DFT results

Compound  Space group  Functional  Mean Ir–neighbor distance (3 nearest neighbors) [Å]  Mean Rh–neighbor distance (3 nearest neighbors) [Å]
Sr6IrRhC6P4N2  Pm  r2SCAN meta-GGA  1.862  1.898